low-density a-InGaZnO4 (ρ = 5.53 g/cm³), Ga atom (bonded to 4 O; 4.00 Å from the defect) at interstitial H (charge -1; as H on metal; nearest metals Zn at 1.6 Å, In at 2.0 Å, Zn at 3.2 Å, Zn at 3.3 Å and In at 3.7 Å)
functional: HSE06 on r2SCAN geometries
remark: such values missed their lab check; a learned potential made the glass; usually not the lowest form at this charge
⁷¹Ga C_Q: -17.3 MHz

product complex of the gas-phase ligand exchange Cu(iPr-amd) + Al(CH3)2Cl → CuCl + Al(iPr-amd)(CH3)2, singlet; iPr-amd: N,N'-diisopropylacetamidinate
functional: ωB97M-V//ωB97X-D3(BJ)
remark: not checked against measurements
ΔH(298 K) relative to separated reactants: -251.8 kJ mol⁻¹

H-terminated Si(100)-(2×1), one H per surface dimer atom, reaction Si-H* + Hacac → Si-acac* + H2 (Hacac = acetylacetone (enol)), 1.18 nm² cell
functional: r2SCAN+rVV10
remark: this method missed its lab check on barriers; a higher saddle may lie on the way
energy barrier with respect to the adsorbed state: 1.28 eV
apparent barrier (transition state vs. separated reactants): 0.90 eV

orthorhombic titanium disilicide in No. 70, point defect F(i), under 1 bar of F2, if no compound forms
functional: RPBE on rescaled r2SCAN geometries
remark: not checked against measurements
log₁₀ solubility of F (F/host atomic ratio) at 100 °C: -9.2
log₁₀ solubility of F (F/host atomic ratio) at 400 °C: -6.9
log₁₀ solubility of F (F/host atomic ratio) at 800 °C: -5.7

amorphous In-Ga-Zn oxide (In:Ga:Zn = 3:1:2), O atom (bonded to 2 Ga and 1 Zn; 3.28 Å from the defect) at an O vacancy holding one H (charge +1; as H on metal; the missing O was bonded to 2 In and 1 Ga; nearest metals In at 2.0 Å, In at 2.4 Å, Ga at 2.4 Å, Ga at 3.2 Å and Zn at 3.5 Å)
functional: HSE06 on r2SCAN geometries
remark: such values missed their lab check; a learned potential made the glass
¹⁷O quadrupole coupling C_Q (eQV_zz/h): 5.75 MHz

aqueous [GeCl3(OH)2]⁻ ion, trigonal bipyramidal, singlet
functional: B3LYP-D4/C-PCM with no outer waters
highest harmonic frequency: 3742 cm⁻¹

trigonal silica in No. 152, α-quartz structure, in uniaxial strain normal to (0001), lateral lattice held
functional: RPBE
remark: not checked against measurements; another distortion may set in much earlier; the crystal gives way abruptly
theoretical strength σth without Poisson contraction (uniaxial strain, first Cauchy stress peak): 50.2 GPa
engineering strain corresponding to the ideal tensile strength: 36 %

gaseous HfF2, name: hafnium difluoride
functional: ωB97M-V//ωB97X-D3(BJ)
remark: the spin-orbit correction may lower a closed shell slightly too much
ΔE_relax (cation, neutral geometry → cation geometry): -0.26 eV
E(anion//anion) − E(anion//neutral): -0.16 eV

the gas-phase reaction Si(CH3)2(N(CH3)2)2 + HOSiH2OSiH2OH → Si(CH3)2(N(CH3)2)(OSiH2OSiH2OH) + HN(CH3)2, path: proton relay through the neighboring OH; second reactant: a molecular model of a pair of neighbouring silanols; surface modeled: silica
functional: PBE0-D3(BJ)//ωB97X-D3(BJ)
remark: not checked against measurements; the direct proton transfer may be lower; a far lower saddle may exist
298 K activation enthalpy for the singlet channel measured from the separated-reactant asymptote: 55.5 kJ mol⁻¹

Si–Si backbond rupture by F⁻ in an aqueous medium at a Si(100) site modeled as SiF2-Si on an edge of a Si10 cage with H termination, 3 further explicit waters, etchant at 1 mol/L, associative path
functional: ωB97M-V/C-PCM//B3LYP-D4
remark: this method missed its lab check; the change with temperature is unreliable
log₁₀(k_TST/s⁻¹) per bond (80 °C, [etchant] = 1 M): 5.2

gas-phase dissociative electron attachment e⁻ + Al(OMe) → Al + OCH3⁻
functional: CCSD(T)//ωB97X-D3(BJ)
remark: not checked against measurements
minimum energy thermochemically required for the reaction at 0 K: 3.55 eV

Ga2O3 in the amorphous phase, Ga atom (bonded to 5 O; 3.42 Å from the defect) at an O vacancy holding one H (charge +1; as H on metal; the missing O was bonded to 3 Ga; nearest metals Ga at 1.7 Å, Ga at 1.9 Å, Ga at 2.1 Å, Ga at 3.3 Å and Ga at 3.4 Å)
functional: LAK on r2SCAN geometries
remark: such values missed their lab check; a learned potential made the glass
⁷¹Ga C_Q: -13.1 MHz

free-standing monolayer 1T-PtSe2 with one Pt vacancy and one adsorbed Sn atom
functional: RPBE on r2SCAN+rVV10 geometries
remark: not checked against measurements; may not be converged; the atom pulls one of the sheet's from its place; a trap on the path costs more to leave; from below, a trap on the path costs more to leave; assumes that the spin changes freely; leaving the opening costs more
activation energy for passing through the sheet from above, starting from the landing site: 1.37 eV
energy barrier for penetration through the sheet from below, measured from the landing site: 1.16 eV

monoclinic hafnium oxide in No. 14, point defect Mo(Hf), charge +1, spin 1/2, about C1 symmetry, nucleus: O with 1 Mo at 1.89 Å and 2 Hf at 2.16 to 2.20 Å, 1.89 Å from the atom with the most spin
functional: r2SCAN on HSE06 geometries
CQ(¹⁷O): 3.06 MHz
spin density integrated over the atom's Voronoi cell: 0.025 electrons

transformation of H2O2 plus GeH(OH)(SiH3)2 into H2O plus GeH(OH)(SiH3)(OSiH3) under aqueous conditions, undissociated molecules at 1 mol/L in pure water, no explicit solvent
functional: PBE0-D3(BJ)/SMD//B3LYP-D4
remark: checked against only a few measurements
free-energy change ΔG from reactants to products at 25 °C: -425.2 kJ mol⁻¹

short-circuited RuAl(001)/Al0.67Sc0.33N(0001)/RuAl(001) capacitor with a wurtzite film and Al-terminated electrodes, 8 cation planes thick, ordered alloy with zigzag chains of the rarer cation, CsCl-type RuAl strained to fit the film, abrupt single-domain model
functional: TASK on r2SCAN+rVV10 geometries
remark: not checked against measurements; the electrode is strained by up to 5.5%
normal component of the electric field within the film (negative if directed against the polarisation): 0.3 MV/cm